Calculated properties

## aqueous cleavage of the Si-O bond of SiF3-OSi(CH3)3 (a cluster model of a silylated oxide or low-k film) by acid hydrolysis with H3O⁺, with 3 extra explicit water molecules and 1 M etchant, via an associative route
ωB97M-V/C-PCM//B3LYP-D4 results
remark: this method missed its lab check
ΔG(separated reactants → reactant complex) at 25 °C: 48.4 kJ/mol
Gibbs free energy at 25 °C of adduct intermediate Int1 referenced to the infinitely separated reactants: 72.5 kJ/mol
Gibbs free energy of the second transition state (H transfer) relative to the separated reactants at 25 °C: 92.3 kJ/mol
ΔG(separated reactants → adduct Int2) at 25 °C: 88.0 kJ/mol
free energy of the H-transfer transition state TS3 relative to the isolated reactants at 25 °C: 85.5 kJ/mol
relative Gibbs energy of the post-reaction complex (25 °C, separated reactants as zero): 67.0 kJ/mol

## theta-Al2O3 (space group C2/m, monoclinic), Na_i migration, path: the lowest for long-range travel along one line, charge +1
hybrid DFT (HSE06) results
remark: not checked against measurements
activation energy for migration: 0.34 eV